monoclinic C18H10I2O2S2 (P21/c) | M05-2X | computed band gap: 4.29 eV
CaPb2Hf3O9 (Cmmm), at 4.5 GPa | HSE06 (remark: doubtful: the k-points may have missed a band edge, or a crossing of bands) | computed band gap: 4.28 eV
cubic MgMo5S8 (F-43m), lattice fixed to that of MgMo5Se8 | HSE06 | computed band gap: 0.83 eV
orthorhombic BaAg2SiS3Se (Cmm2) | HSE06 | computed band gap: 1.82 eV